VOCl (vanadium(III) oxychloride), 2D form by HSE06 → magnetization M 0.7 μB/atom
FeNbTe<sub>4</sub> (No. 10) by rev-vdW-DF2 → magnetization M 0.1 μB/atom
Lu<sub>2</sub>MnGeTe<sub>5</sub> (No. 156) by PBEsol → magnetization M 0.6 μB/atom
Cr<sub>4</sub>Bi<sub>2</sub>O<sub>9</sub>F<sub>2</sub> (No. 12) by PBE+U → magnetization M 0.6 μB/atom
Mn2NBr (P3m1), on the lattice of Co2NBr by PBEsol → magnetization M 0.7 μB/atom
Ta<sub>2</sub>Cr<sub>3</sub>NbC<sub>6</sub> (No. 47), under uniaxial strain of +0.75% in the [010] direction by LAK → magnetization M 0.6 μB/atom
MnCd<sub>3</sub>O<sub>4</sub> (No. 123) by PBE+U → magnetization M 0.0 μB/atom
SbFeO<sub>3</sub> (No. 161), under +0.75% shear between [11-20] and [0001] by PBE → magnetization M 0.0 μB/atom
WVS2Te2 (P-6m2) by rev-vdW-DF2 → magnetization M 0.2 μB/atom
MnFeAs (No. 129) by LAK → magnetization M 0.0 μB/atom
PrZnPO (No. 166), using the GdZnPO cell parameters by PBEsol → magnetization M 0.5 μB/atom
Mn<sub>3</sub>Ge (No. 221) by PBE → magnetization M 1.3 μB/atom [lab value: Mn3Ge (D0_22, I4/mmm): saturation moment per atom 0.23 μB (298 K, composition Mn3.4Ge)]